First-principles data

TaVSe4 [C2/m]; r²SCAN+rVV10; out-of-plane distance between a layer's outermost nuclei 3.19 Å; strain ε of the layer when freed from the bulk -0.2 %; layer-to-layer distance in the crystal 6.22 Å; minimum interatomic separation between neighbouring layers 3.62 Å
Ag2Te [P-3m1]; r²SCAN+rVV10; out-of-plane distance between a layer's outermost nuclei 4.51 Å; strain ε of the layer when freed from the bulk -0.2 %; layer-to-layer distance in the crystal 7.40 Å; minimum interatomic separation between neighbouring layers 3.97 Å
Cs$_2$O [R$\bar{3}$m, no. 166]; r²SCAN+rVV10; out-of-plane distance between a layer's outermost nuclei 3.06 Å; strain ε of the layer when freed from the bulk -0.4 %; layer-to-layer distance in the crystal 6.47 Å; minimum interatomic separation between neighbouring layers 4.19 Å
Ca3MnCl8 [R-3m]; r²SCAN+U+rVV10; out-of-plane distance between a layer's outermost nuclei 2.89 Å; strain ε of the layer when freed from the bulk -0.6 %; layer-to-layer distance in the crystal 5.71 Å; minimum interatomic separation between neighbouring layers 3.64 Å
TaNb$_2$S$_6$ [C2/m, no. 12]; r²SCAN+rVV10; out-of-plane distance between a layer's outermost nuclei 3.19 Å; layer-to-layer distance in the crystal 6.08 Å; minimum interatomic separation between neighbouring layers 3.55 Å
MoO$_3$ [P2$_1$/m, no. 11]; r²SCAN+rVV10; out-of-plane distance between a layer's outermost nuclei 6.26 Å; layer-to-layer distance in the crystal 6.88 Å; minimum interatomic separation between neighbouring layers 2.75 Å
C$_{10}$H$_8$CdN$_6$S$_2$ [Cmce, no. 64]; r²SCAN+rVV10; out-of-plane distance between a layer's outermost nuclei 8.54 Å; layer-to-layer distance in the crystal 7.49 Å; minimum interatomic separation between neighbouring layers 2.65 Å
SbTe2 [Cmce]; r²SCAN+rVV10; out-of-plane distance between a layer's outermost nuclei 3.64 Å; layer-to-layer distance in the crystal 6.10 Å; minimum interatomic separation between neighbouring layers 3.37 Å